Simulation summary

Crystal	Case	Theory	Remark	Result
4H-carborundum	P_{i} defect, in the energetically most favorable arrangement on its migration route	PBEsol	a rival form or path lies close; not checked against measurements	relaxation volume for q = -1, EF at the VBM 22.3 Å³; relaxation volume for q = -1, EF at the CBM 22.2 Å³
c-elemental silicon	V_{Si}-C_{Si} pair, most stable geometry for each charge state	HSE06	the spin is unsure	relaxation volume of the defect with charge 0 -29.7 Å³; lower bound over defect orientations of the formation energy change per unit tensile biaxial strain in the (001) plane, defect charge 0 178 meV/%; maximum dE_f/dε over defect orientations for biaxial tensile strain in the (001) plane, charge state 0 330 meV/%; dE_f/dε for uniaxial stress ∥ [110] (ε > 0 in tension, q = 0, min. over orientations) 24 meV/%; strain sensitivity of the defect formation energy under [110] uniaxial tensile stress, signed maximum over orientations (q = 0) 284 meV/%
m-hafnium dioxide	vanadium-for-Hf substitution, most stable geometry for each charge state	DD-r2SCAN	not checked against measurements	relaxation volume for q = -1, EF at the VBM -1.9 Å³; relaxation volume for q = -1, EF at the CBM -3.1 Å³